Mn-doped wurtzite ZnO with Mn on 16.7% of cation sites, stress-free, one quasi-random Zn40Mn8O48 cell
functional: r2SCAN+rVV10
effective coordination number of Zn: 4.0
mean bond length of Zn: 1.969 Å
effective coordination number of Mn: 4.0
mean bond length of Mn: 2.034 Å
effective coordination number of O: 4.0
mean bond length of O: 1.978 Å